{"compound": "amorphous InGaZnO4 (a-InGaZnO4)", "system": "O atom (bonded to 1 In, 1 Ga and 1 Zn; 3.10 Å from the defect) at an O vacancy holding one H (charge +1; as H on metal; the missing O was bonded to 1 Ga and 2 Zn; nearest metals Zn at 1.8 Å, Zn at 2.6 Å, Ga at 3.5 Å, Zn at 3.6 Å and Zn at 3.6 Å)", "method": "HSE06 on r²SCAN geometries", "remark": "such values missed their lab check; a learned potential made the glass; includes a lasting rearrangement of the glass", "quadrupole coupling C_Q of ¹⁷O [MHz]": 4.94}